{"compound": "HBr/GaAs(110) (0.7 molecules nm⁻² adsorbed on the clean surface)", "system": "1.35 nm² cell", "method": "r2SCAN+rVV10", "remark": "this method missed its lab check on level shifts", "valence band maximum of the slab's upper half relative to vacuum [eV]": -5.42, "CBM of the slab's upper half vs. vacuum [eV]": -4.27}
{"compound": "Ge(100)-(2×1) passivated with one H per dimer atom, in which 1.6 H/nm² have been swapped for F", "system": "1.28 nm² cell", "method": "r2SCAN+rVV10", "remark": "this method missed its lab check on level shifts", "valence band maximum of the slab's upper half relative to vacuum [eV]": -5.50, "CBM of the slab's upper half vs. vacuum [eV]": -4.11}
{"compound": "S-substituted amorphous Al2O3 (7.2 O/nm² replaced, initially bare surface)", "system": "1.11 nm² cell", "method": "HSE06//r2SCAN+rVV10", "remark": "a rebuilt layer, which a real surface needn't reach; one patch of a glass that a learned potential made", "valence band maximum of the slab's upper half relative to vacuum [eV]": -7.36, "CBM of the slab's upper half vs. vacuum [eV]": -3.60}
{"compound": "O-adsorbed InP(110) (θ = 2.0 O/nm², initially adsorbate-free surface)", "system": "1.47 nm² cell", "method": "r2SCAN+rVV10", "remark": "a rebuilt layer, which a real surface needn't reach; this method missed its lab check on level shifts", "valence band maximum of the slab's upper half relative to vacuum [eV]": -5.45, "CBM of the slab's upper half vs. vacuum [eV]": -4.09}
{"compound": "Si(111)–OH (one OH per topmost Si) after F substitution at 0.9 sites per nm²", "system": "1.15 nm² cell", "method": "HSE06//r2SCAN+rVV10", "remark": "r2SCAN+rVV10 missed its lab check on level shifts", "valence band maximum of the slab's upper half relative to vacuum [eV]": -4.92, "CBM of the slab's upper half vs. vacuum [eV]": -3.38}
{"compound": "HCl-dosed hydroxylated m-ZrO2(001), 7.5 bridging OH/nm² before dosing and 1.9 HCl/nm² adsorbed", "system": "1.07 nm² cell", "method": "r2SCAN+rVV10", "valence band maximum of the slab's upper half relative to vacuum [eV]": -7.28, "CBM of the slab's upper half vs. vacuum [eV]": -3.30}
{"compound": "initially clean bixbyite Y2O3(111) with 6.2 O atoms per nm² each replaced by 2 Br", "system": "1.94 nm² cell", "method": "r2SCAN+rVV10", "remark": "a rebuilt layer, which a real surface needn't reach", "valence band maximum of the slab's upper half relative to vacuum [eV]": -7.66, "CBM of the slab's upper half vs. vacuum [eV]": -4.02}
{"compound": "β-Si3N4(10-10) terminated by 4.5 NH2 and 4.5 NH per nm², after substitution of 0.8 NH2 per nm² by Br", "system": "1.32 nm² cell", "method": "HSE06//r2SCAN+rVV10", "valence band maximum of the slab's upper half relative to vacuum [eV]": -5.79, "CBM of the slab's upper half vs. vacuum [eV]": -0.89}
{"compound": "initially pristine wurtzite-phase ZnO (10-10) after 1 O → 2 Br exchange at 1.5 O per nm²", "system": "1.34 nm² cell", "method": "r2SCAN+rVV10", "remark": "a rebuilt layer, which a real surface needn't reach", "valence band maximum of the slab's upper half relative to vacuum [eV]": -6.14, "CBM of the slab's upper half vs. vacuum [eV]": -4.65}
{"compound": "anatase TiO2(101), fluorinated (5.2 terminal + 5.2 bridging F nm⁻²), with 5.2 O nm⁻² each exchanged for 2 F", "system": "1.16 nm² cell", "method": "r2SCAN+rVV10", "remark": "a rebuilt layer, which a real surface needn't reach", "valence band maximum of the slab's upper half relative to vacuum [eV]": -9.54, "CBM of the slab's upper half vs. vacuum [eV]": -6.68}
{"compound": "pristine rutile GeO2(110) after substitution of 2 Cl for each of 2.8 O/nm²", "system": "1.07 nm² cell", "method": "HSE06//r2SCAN+rVV10", "remark": "sensitive to the slab's thickness", "valence band maximum of the slab's upper half relative to vacuum [eV]": -8.71, "CBM of the slab's upper half vs. vacuum [eV]": -4.88}
{"compound": "a rearranged form of hydroxylated tetragonal SrTiO3(001), SrO-ended, with OH that bridge two Sr and lattice OH, after adsorbing 3.3 HF per nm²", "system": "1.21 nm² cell", "method": "HSE06//r2SCAN+rVV10", "valence band maximum of the slab's upper half relative to vacuum [eV]": -6.16, "CBM of the slab's upper half vs. vacuum [eV]": -2.44}